1. La3N2 in R-3m, at the lattice parameters of Y3N2: LAK DOS within ~0.2 eV of E_F 0.356 states/eV per atom
2. CoAsTe in Pmn21: DFT-LDA DOS within ~0.2 eV of E_F 0.304 states/eV per atom
3. Y2GaTe in R-3m, at the lattice parameters of La2GaTe: HSE06 hybrid DFT DOS within ~0.2 eV of E_F 0.424 states/eV per atom, Fermi-surface average of v_F 5.340 10⁵ m/s
4. Sn3Si6C in Imm2: DFT (PBEsol) DOS within ~0.2 eV of E_F 0.134 states/eV per atom
5. MgRhSi in P-62m, at the lattice parameters of MgRhGa: optB88-vdW DOS within ~0.2 eV of E_F 0.384 states/eV per atom
6. V3CuN in Pm-3m: LAK DOS within ~0.2 eV of E_F 0.976 states/eV per atom
7. Sc3GaO in Pm-3m: r2SCAN+rVV10 DOS within ~0.2 eV of E_F 0.580 states/eV per atom, directionally averaged bare plasma frequency 3.668 eV, direction-averaged resistivity scaling figure of merit (ρ_0λ) 14.21 10⁻¹⁶ Ω m²
8. CaF2-type CoSi2: OFR2 DOS within ~0.2 eV of E_F 0.341 states/eV per atom, Fermi-surface average of v_F 7.508 10⁵ m/s
9. Nb6VZn in I4/mmm: DFT (PBEsol) DOS within ~0.2 eV of E_F 1.204 states/eV per atom, arithmetic mean of the Voigt and Reuss shear moduli 39.33 GPa, Hill Young's modulus E_H 109.8 GPa, c11 248.7 GPa, c12 137.1 GPa, c13 139.8 GPa
10. CaFeMnGe2 in I-4m2: LAK DOS within ~0.2 eV of E_F 0.579 states/eV per atom, degree of spin polarisation around E_F -18.58 %, maximum atom-resolved spin moment 3.612 Bohr magnetons
11. Y3SnC in Pm-3m, at the lattice parameters of Y3PbC: WC DOS within ~0.2 eV of E_F 0.435 states/eV per atom
12. RuRh3Al4 in P4/mmm: DFT (PBEsol) DOS within ~0.2 eV of E_F 0.224 states/eV per atom, arithmetic mean of the Voigt and Reuss shear moduli 120.7 GPa, Hill Young's modulus E_H 304.7 GPa, c11 370.4 GPa, c12 136.7 GPa, c13 135.0 GPa